First-principles data

Pb3SSe2 (P2_1/m) was studied in vdW-DF-C09, where its V/N equals 28.2 Å3/atom.